DFT results

| formula | space group | case | functional | remark | energy of defect formation with the Fermi level at the gap centre [eV] |
|---|---|---|---|---|---|
| α-germanium(II) telluride | R3m, #160 | interstitial ruthenium atom, in the growth that favours it most | r2SCAN+rVV10 with HSE06 band edges | - | 2.44 |
| yttrium thiophosphate | I41/acd, #142 | interstitial lithium atom, in the growth that favours it most | r2SCAN with HSE06 band edges | further charges may be stable | 0.51 |
| As3 Ge2 P1 Zn2 | C2, #5 | substitutional aluminum impurity at the zinc site, in the growth that favours it most | r2SCAN with HSE06 band edges | - | 0.55 |
| Ba2 Li1 N4 Re1 | P21/m, #11 | nitrogen self-interstitial, in the growth that favours it most | r2SCAN with HSE06 band edges | - | 2.57 |